DFT results

Task: estimate the PBEsol result for monoclinic Ta2Ti4CN2 (C2).
Answer: lowest Γ-point phonon frequency excluding acoustic modes (imaginary reported as negative) 117.6 cm⁻¹, electron-phonon coupling constant λ 0.582 and electron mean free path λ (300 K) 2.204 nm